First-principles data

At the RPBE//r2SCAN+rVV10 level, the ligand transfer F* + Si(CH3)3(OCH3) → OCH3* + SiF(CH3)3, which hands OCH3 to a top Si atom (originally bonded to 3 O and 1 F) on α-cristobalite SiO2(101) with 4.9 F per nm² (1.63 nm² cell) (remark: r2SCAN+rVV10 missed its lab check on barriers; a higher saddle may lie on the way) shows a forward activation barrier starting from the adsorbed reactant of 1.66 eV, an energy of the transition state relative to the isolated reactants of 1.98 eV, a reverse barrier from the adsorbed products of 1.95 eV and an overall activation barrier including product desorption (maximum energy increase from any state to a subsequent one) of 1.98 eV.
According to r2SCAN+rVV10, the etch step (*Si)SiHF2 + H(g) → *Si• + SiH2F2(g) (H• breaking the last Si-Si back bond) on Si(111), with one H on each top Si atom (1.15 nm² cell) (remark: this method missed its lab check on barriers; no saddle was found; semilocal DFT tends to lower or remove radicals' barriers) has a barrier height measured from the initial state of the reaction path of 0.00 eV and an overall activation barrier including product desorption (maximum energy increase from any state to a subsequent one) of 0.20 eV.
At the rev-vdW-DF2//r2SCAN+rVV10 level, the reaction CH3* + H* → CH4(g) (recombinative desorption) at two bonded surface atoms (Ga-CH3 and As-H) on otherwise clean GaAs(110), strained by +1.5% in its plane (1.39 nm² cell) (remark: r2SCAN+rVV10 missed its lab check on barriers; a higher saddle may lie on the way) shows an E_a of 1.47 eV and a reverse barrier from the adsorbed products of 1.88 eV.
According to HSE06-D3(BJ)//r2SCAN+rVV10, the ligand transfer F* + Si(CH3)3(OCH3) → OCH3* + SiF(CH3)3, which hands OCH3 to a top Li atom (originally bonded to 5 F) on LiF(100) (1.18 nm² cell) (remark: r2SCAN+rVV10 missed its lab check on barriers; a lower path may exist; a surface atom is also pulled from its site) has a forward activation barrier starting from the adsorbed reactant of 2.21 eV, an energy of the transition state relative to the isolated reactants of 1.44 eV and a reverse barrier from the adsorbed products of 0.23 eV.
At the r2SCAN+rVV10 level, the etch step SF4(g) → 3 F (each on 1 Si) + SF (on 1 N), with the surface's Si-N parted, and Si-N and Si-N formed (SF4 breaking its S-F bond) on bare β-Si3N4(0001) (1.50 nm² cell) (remark: not checked against measurements; no saddle was found; the surface is metastable, as it has a lower form) shows a forward barrier from the starting geometry of the path of 0.00 eV.
At the r2SCAN+rVV10 level, the reaction SiHCl3(g) → SiCl3* + H* (dissociative adsorption) at the two atoms of one dimer (bare Ge and bare Ge) on Cl-terminated Ge(001)-(2×1) except at the reaction site (2.56 nm² slab cell) (remark: this method missed its lab check on barriers) shows a surface reaction barrier from the adsorbed reactant, E_act of 1.00 eV, an apparent activation energy (TS relative to the separated reactants) of 0.32 eV, a barrier for the reverse reaction of 1.93 eV and an E_a,overall (largest energy increase from any state to a later one) of 1.00 eV.
According to ωB97M-V//r2SCAN+rVV10, the ligand transfer F* + Al(C2H5)3 → C2H5* + AlF(C2H5)2, which hands C2H5 to a top Hf atom (originally bonded to 6 F) on HfF4(100) slab (lateral cell area of 1.52 nm²) (remark: r2SCAN+rVV10 missed its lab check on barriers; a higher saddle may lie on the way) has a forward activation barrier starting from the adsorbed reactant of 0.20 eV, an energy of the transition state relative to the isolated reactants of -1.55 eV, a reverse barrier from an intermediate of 0.49 eV and an overall activation barrier including product desorption (maximum energy increase from any state to a subsequent one) of 2.13 eV.
According to HSE06-D3(BJ)//r2SCAN+rVV10, the reaction Al(CH3)2* + H* → AlCH3* + CH4(g) (elimination from an adsorbed fragment; the group's CH3 leaves with the other site's H) at two bonded surface atoms (In-H and N-Al(CH3)2) on otherwise clean (10-10)-oriented InN surface (1.61 nm² slab cell) (remark: not checked against measurements; the surface rearranged as it relaxed) has a forward barrier from the beginning of the reaction path of 1.66 eV.